Simulation summary

Task: estimate the scalar-relativistic ωB97M-V result for an isolated pair of neutral Rb and Sb atoms (lowest electronic state found, spin-unrestricted) (remark: unlike r2SCAN's).
Answer: number of excess majority-spin electrons at a distance of 2.4 Å 0.00

Task: estimate the r2SCAN+rVV10//rev-vdW-DF2 result for the reaction Co(acac)2(g) + 2 SiH3CH3(g) → CoSi2(s) + 4 C2H2(g) + 4 CO(g) + 9 H2(g) (acac: acetylacetonate) (remark: this method missed its lab check, putting depositions too far uphill).
Answer: reaction energy (electronic) 17.40 eV, ΔG_rxn (200 °C, each gas at 1 bar) 6.33 eV, ΔG_rxn (300 °C, each gas at 1 bar) 4.43 eV and ΔG_rxn (400 °C, each gas at 1 bar) 2.50 eV

Task: estimate the LAK on r2SCAN geometries result for an O atom (bonded to 3 In; 3.29 Å from the defect) at an O vacancy (charge 0; the missing O was bonded to 3 In and 1 Ga; nearest metals Ga at 1.6 Å, In at 1.9 Å, In at 2.4 Å, In at 2.5 Å and In at 3.7 Å) in amorphous oxide of In and Ga in the atomic ratio 3:1 (remark: such values missed their lab check; a learned potential made the glass).
Answer: oxygen-17 quadrupolar coupling C_Q 2.42 MHz

Q: What does r2SCAN ΔSCF give for the S_O–F_i pair in monoclinic hafnium oxide (charge -1, on the O site with 3 Hf at 2.04 to 2.14 Å, atom: Hf with 6 O at 2.04 to 2.38 Å, 1 F at 2.14 Å and 1 S at 2.41 Å, 2.1 Å from the defect) (remark: such values missed their lab check, which had only other elements; the frozen core may make Hf's shifts 10 to 20% too large)?
A: The Hf 4f binding energy shift with respect to the pristine bulk is -0.51 eV, the initial-state contribution to the Hf 4f core-level shift relative to the perfect crystal is -0.34 eV and the screening contribution to the Hf 4f binding-energy shift with respect to the pristine crystal is -0.17 eV.

Task: estimate the r2SCAN+rVV10 result for wurtzite GaN with Ca on 6.25% of the cation sites and compensating vacancies on 2.08% of the N sites (no applied stress, one SQS realization with cell contents Ga45Ca3N47, uniformly poled (one domain)).
Answer: clamped-ion piezoelectric constant e33 -0.77 C/m², piezoelectric tensor component e33, internal-displacement contribution 1.85 C/m² and C33 (clamped-ion) 419 GPa

Task: estimate the r2SCAN+rVV10 result for a C atom (in C6H14NSi; bonded to 3 H and Si; one of 2 alike) of the adsorbed product of the step O-H* + SiMe3(NC4H8) → O-SiMe2(NC4H8)* + CH4 on low-cristobalite SiO2 (101) facet terminated by single silanols at 4.9/nm² (adsorbed at an areal density of 0.61/nm²) (remark: the product may have lower forms).
Answer: interatomic distance between bonded C and H atoms 1.09 Å, interatomic distance between bonded C and Si atoms 1.85 Å and z coordinate relative to the highest non-hydrogen atom of the slab without adsorbate 1.9 Å

Q: What does r2SCAN+rVV10 give for (cyclopentadienyl)tris(dimethylamido)hafnium adsorbed on a full inhibitor layer of methanesulfonic acid (bound by MeSO3H → CH3SO3* + ½ H2; 6.1 per nm²), less one molecule per cell, on clean (110) surface of tungsten (lateral cell area: 1.48 nm²)?
A: The smallest separation between an H atom of the molecule and an O atom of an inhibitor is 2.30 Å, the Hf height of the precursor above the pristine layer's top heavy atom is 3.5 Å and the net Bader charge of the adsorbed molecule is 0.03 e.

Q: What does r2SCAN + SOC + Boltzmann transport with a constant relaxation time give for CaAgBi (space group P63/mmc) (r2SCAN structure) (remark: the same calculation in r2SCAN missed its lab check on Hall coefficients for a constant mean free path; without dispersion, so weakly bound layers or chains may lie too far apart; its Fermi surface is small, so slight doping could change this greatly; the mean Hall coefficient's sign depends on the scattering that is assumed; so anisotropic that a polycrystal's value can lie far from the mean)?
A: The ordinary low-field Hall coefficient R_H for B ∥ a at 295 K (negative for electrons) is 14.1 ×10⁻¹⁰ m³/C, the low-field ordinary Hall coefficient R_H at 295 K for B ∥ c is 15.5 ×10⁻¹⁰ m³/C and the orientationally averaged weak-field ordinary Hall coefficient at 295 K is 14.6 ×10⁻¹⁰ m³/C.

Task: estimate the r2SCAN+rVV10 result for the reaction N-H* + PH3 → N-PH2* + H2 on amorphous Si2N2O with surface coverages of 1.7 nm⁻² for NH2, 3.4 nm⁻² for OH and 3.4 nm⁻² for NH (lateral cell area: 1.18 nm²) (remark: one patch of a glass that a learned potential made; the slab has a lower form).
Answer: transition-state Bader charge of the reacting N atom -1.58 e and transition-state Bader charge of the reacting P atom 1.56 e

Task: estimate the HSE06 on r2SCAN geometries result for a Zn atom (bonded to 5 O; to 4 O without the defect; 3.54 Å from the defect) at an O vacancy (charge +2; the missing O was bonded to 3 In and 1 Ga; nearest metals Ga at 2.1 Å, In at 2.4 Å, In at 2.4 Å, In at 2.6 Å and In at 3.1 Å) in low-density a-InGaZnO4 model with ρ = 5.53 g·cm⁻³ (remark: such values missed their lab check; a learned potential made the glass).
Answer: zinc-67 quadrupolar coupling C_Q -27.3 MHz

Task: estimate the r2SCAN result for hydrogen interstitial close to the amorphous Al2O3/amorphous InGa3Zn2O8 interface (host a-Al2O3, depth from interface 2: 5.7 Å, bonded neighbors: 1 O at q = +1, 2 Al at q = -1) (remark: one site in one model; a metastable level in HSE06; its depth differs with its charge; the same calculation in HSE06 missed its lab check).
Answer: Fermi level above the amorphous InGa3Zn2O8 VBM at which charge states 0 and -1 have equal formation energy 1.34 eV

Task: estimate the r2SCAN+rVV10 on rescaled rev-vdW-DF2 geometries result for Si/Ti-terminated C54-TiSi2(131) with one Ti atom at 2.8 Å depth replaced by F (lattice parameters a < b < c, F moves off the lattice site on relaxation) (remark: the same calculation in rev-vdW-DF2 missed its lab check on pure metals; a host atom moved far off its site; reference state: a host atom moved far off its site).
Answer: energy of segregation from the corresponding site 4.6 Å deep to this site (negative if favorable) -0.31 eV

Task: estimate the r2SCAN result for titanium substituted for nickel at the (101) twin boundary in MnP-structured NiSi (A = 1.01 nm² per solute) (remark: not checked against measurements; the fracture surfaces are metastable).
Answer: Rice-Wang ΔW_sep per solute, no solute migration to a better surface site after cleavage (< 0 embrittling) -0.78 eV, work of separation with solute minus that without, per area (solute not moved to another surface site after cleavage) -0.12 J/m^2 and as-cleaved fracture-surface segregation energy relative to substitutional solute in bulk NiSi (negative = attractive) -2.15 eV

Task: estimate the r2SCAN result for a W_Zr center in monoclinic zirconia (space group P2_1/c) (charge state +2) (remark: such values missed their lab check, which had only other elements).
Answer: initial-state Zr 3d BE shift vs. pristine bulk (one atom, 3.4 Å from defect center) 0.45 eV, Zr 3d binding-energy shift from the defect-free crystal in the initial-state approximation (average of 2 atoms 3.5 Å from the defect center, 3rd highest shift of 3 distinct groups at that distance) 0.30 eV, Zr 3d BE shift vs. defect-free bulk in the initial-state approximation (single atom 3.5 Å from the defect centre, 2nd highest in value of 3 environments at this distance) 0.35 eV, Zr 3d E_B(defective) − E_B(pristine), initial state only, 2-atom average for the highest-valued of 3 kinds of site at 3.5 Å from the defect centre 0.42 eV, initial-state Zr 3d BE shift vs. pristine bulk (one atom, 3.6 Å from defect center) 0.35 eV and initial-state Zr 3d BE shift vs. pristine bulk (one atom, 4.0 Å from defect center) 0.50 eV

Task: estimate the RPA@PBEsol on r2SCAN+rVV10 geometries result for 2L WS2 (R-type, midpoint of the AbA BcB → AbA CaC path) (stacking sequence read from the bottom up, capital letters denote anions) (remark: not checked against measurements; sensitive to the layer spacing, which this method didn't relax).
Answer: relative stacking energy (AbA BcB set to zero) 12.81 meV per unit cell

Task: estimate the HSE06 on r2SCAN+rVV10 geometries result for (Zn, Ti) co-doped layered hexagonal AlN with 4.17% Zn and 4.17% Ti on the cation sites, layers held flat (stress-free, Al44Zn2Ti2N48 SQS supercell, one configuration) (remark: not checked against measurements).
Answer: valence band offset relative to the wurtzite phase (anion-aligned) 0.87 eV and CBO with respect to the wurtzite phase (anion-aligned, positive if higher than in wurtzite) -0.24 eV

Task: estimate the a collision-limit estimate on ωB97M-V//PBE0-D3(BJ) result for the gas-phase reaction [Sc(OSiMe3)3]2 → 2 Sc(OSiMe3)3 (remark: not checked against measurements).
Answer: upper-limit estimate of log10(k_∞ / s⁻¹) at T = 200 °C -8.7, upper-limit estimate of log10(k_∞ / s⁻¹) at T = 300 °C -2.7 and upper-limit estimate of log10(k_∞ / s⁻¹) at T = 400 °C 1.5

Q: What does rev-vdW-DF2 give for the band of the bend of NH bonded to three Al (the lower in wavenumber of 2 such; one mode per cell) at the reacting site before the step N-H* + Hf(NEtMe)4 → N-Hf(NEtMe)3* + HNEtMe on AlN(10-10), with one NH2 on each top Al and one H on each top N (0.9 nm² cell)?
A: The harmonic vibrational wavenumber ν̃ is 943 1/cm.

Task: estimate the r2SCAN result for wurtzite GaN with Mg on 4.17% of the cation sites and Ta on 2.08% of the cation sites (stress-free, one quasi-random Ga45Mg2TaN48 cell) (remark: not checked against measurements).
Answer: static dielectric tensor component ε_11 = ε_22 at constant strain (3 ∥ c) 9.79 and static dielectric constant along c at fixed strain 10.98

Q: What does HSE06 give for interstitial hydrogen close to the interface of m-HfO2(001) with amorphous SiO2 (host a-SiO2, depth from interface 2: 3.2 Å, bonded neighbors: 1 O at q = +1, 1 Si at q = -1) (remark: one site in one model; this method missed its lab check)?
A: The isotropic H-1 hyperfine coupling constant of the atom with the largest spin density, charge state 0 is 1456.8 MHz.

Task: estimate the ωB97M-V//ωB97X-D3(BJ) result for the gas-phase ion-pair formation e⁻ + HF → F⁻ + H⁺ + e⁻ (remark: not checked against measurements).
Answer: thermodynamic threshold energy at 0 K 15.86 eV

Task: estimate the PBE0-D3(BJ)//ωB97X-D3(BJ) result for gaseous AlMe2(dmae) (name: (2-dimethylaminoethoxo)dimethylaluminium) (remark: not checked against measurements).
Answer: vertical ionization energy 8.26 eV and adiabatic ionisation energy 7.84 eV

Task: estimate the optB88-vdW//rev-vdW-DF2 result for the reaction Si(CH3)(N(C(CH3)(NCH3))(CH3))* → Me-amd* + SiCH3* on Cu(111) (Me-amd: N,N'-dimethylacetamidinate) (remark: the same calculation in rev-vdW-DF2 missed its lab check).
Answer: transition-state energy relative to the adsorbed reactant 0.48 eV

Q: What does r2SCAN molecular dynamics give for one impact of a neutral 5 eV Ar atom on (0001) surface of graphite (target at 0 K, bombarded at 45° to the normal, line of incidence 1.42 and 0.43 Å from two C atoms in the top surface plane, depth zero at the highest host atom, negative on the vacuum side) (remark: one trajectory, not a mean)?
A: The projectile d_NN (t = 98.8 fs) is 3.10 Å, the projectile d_NN (t = 117 fs) is 3.43 Å, the projectile d_NN (t = 135.2 fs) is 3.61 Å, the projectile d_NN (t = 153.3 fs) is 3.67 Å and the projectile d_NN (t = 171.5 fs) is 3.83 Å.